r2SCAN predicts that a neutral O vacancy in Ba3Ti3O8 (space group Cmmm) (O-rich) has a formation energy of 5.89 eV.

PBEsol predicts that Y₂AuGe (space group Amm2) has an E_form of -0.93 eV per atom.

r2SCAN predicts that the (101̄0) surface of Hf₃Co₂Zn₃ (space group P6̄2m) has a WF of 4.12 eV.

r2SCAN gives Ni4AlGe3 (space group Cm) a bulk modulus B0 of 155 GPa.

r2SCAN gives Pt₄Si (space group P4/nmm) a computed band gap of 0.00 eV.

r²SCAN+rVV10 gives bismuth disulfide (BiS₂) (space group C2/m) a mass density of 6.29 g/cm3, an E_hull (compound itself excluded from the hull) of 10 meV atom⁻¹ and a cohesive energy Ec of 3.24 eV per atom.

the study of a defect (r²SCAN, against HSE06's band edges) gives a substitutional N impurity at the P site in Be₂Sn₂AsP₃ (space group C2) a ΔHf of the defect at EF = E_VBM + Eg/2 in its most favorable growth limit of 2.52 eV and a formation energy of the defect on its preferred site (Fermi level at midgap, most favourable chemical potentials) of 2.52 eV.

r2SCAN gives LuInO₃ (space group Ibca) a net spin moment of 0.00 μB/atom.

r2SCAN gives a neutral N vacancy defect in BaCoN (space group Pnma) (at the N-rich extreme) a formation energy of 2.88 eV.

the study of doping limits (r²SCAN, against HSE06's band edges) gives monoclinic zinc diarsenide an n-type doping limit below the CBM of -0.41 eV and a p-type doping limit above the VBM of -0.77 eV.

HSE06 predicts that InGaTe₃ (space group Cc) has an E_form of -0.43 eV per atom.

a hydrogen-like model (on r²SCAN's band mass) predicts that a substitutional Te impurity at the Sb site in chalcopyrite ZnGeSb₂ (space group I4̄2d) (remark: a hydrogen-like estimate) has an EC − ED (HSE06) of 0.00 eV and a deepest defect transition level measured from the nearer of the VBM and CBM (HSE06) of 0.00 eV.

HSE06 gives Ba3Er2O5Cl2 (space group I4/mmm) (remark: 4f levels left out) a computed min. direct gap of 5.22 eV.

HSE06 predicts that InGe₂SbTe₅ (space group P3m1) has a computed band gap of 0.43 eV.

PBEsol gives HfMoGe (space group Pnma) an E_form of -0.60 eV per atom.

r2SCAN predicts that Sr23CoNb4O32 (space group Cm) has a cell volume per atom of 17.2 Å³ per atom.

r²SCAN+rVV10 gives the (101̄0) surface of Ti₃NbSn₂C₂ (space group P3m1) a surface energy σ of 1.88 J m⁻².

r2SCAN gives Cu₄Te₅Se (space group Pmmn) an E_form of -0.01 eV per atom.

HSE06 predicts that SrCa(O2)2 (space group C2/m) has a computed min. direct gap of 4.90 eV and a computed Eg (with SOC) of 4.90 eV.

r2SCAN predicts that the (010) surface of Sc8Ni2Ru (space group C2/m) (no spin) has a WF of 3.48 eV.

r2SCAN gives Hg₂CdSe₃ (space group Imm2) a Wulff-averaged surface energy of 0.24 J m⁻², a fraction of the Wulff shape covered by the predominant {hkl} family of 41 %, an ECS flatness of 1.219, an equilibrium crystal shape (ECS) elongation of 1.02, a degree of sphericity of the equilibrium crystal habit of 0.93 and a formation energy of a 5-nanometer particle of -0.365 eV per atom.

r²SCAN+rVV10 predicts that Yb2Au3Sn2 (space group R-3m) has an E_form of -0.76 eV per atom.

r²SCAN+rVV10 gives Er₄GeTe₃ (space group Cmmm) an equilibrium crystal shape (ECS) elongation of 1.04, an ECS flatness of 1.002, a fraction of the Wulff shape covered by the predominant {hkl} family of 66 %, a Wulff-averaged surface energy of 0.74 J m⁻², a formation energy of a 5-nanometer particle of -1.299 eV per atom and a degree of sphericity of the equilibrium crystal habit of 0.82.

r2SCAN gives PbCuAsO4 (space group P-1) a modulus of elasticity in shear of 18 GPa and a Young's modulus of elasticity of 45 GPa.